Crystal	Case	Method	net Bader charge of the reacting Ru atom at the TS [e]	net Bader charge of the reacting C atom at the TS [e]	net Bader charge of the reacting H atom at the TS [e]
bare Ru(0001)	reaction Hf(OtBu)4 → C16H35HfO4* + H* (by C-H scission; Hf(OtBu)4 = tetrakis(tert-butoxo)hafnium) at a full inhibitor layer of aniline (bound by aniline → C6H6N* + ½ H2; 1.9 per nm²), 1.57 nm² cell	r2SCAN+rVV10	0.10	-0.18	-0.07